DFT results

* CoNi3Si4 in Pm, +3% biaxial strain in the (100) plane: DFT (LDA) density of states within about 0.2 eV of the Fermi energy 0.302 states/eV per atom